Calculated properties

Task: estimate the MACE-MPA-0+D3(BJ) (machine-learned potential) result for orthorhombic Te3SeO8 in Ama2 (remark: doubtful: the cell and its end members may not have kept one structure).
Answer: energy of mixing from SeO2 and TeO2 in the P42/mbc structure 1.929 meV/atom